DFT results

According to rev-vdW-DF2, InGa2Te4 (Pm) has a mean atomic volume of 30 Å3/atom. According to optB88-vdW, Mn$_{2}$CrGeS$_{6}$ (#146) (+1.5% [0001] uniaxial strain) has a magnetic moment of 0.6 μB per atom.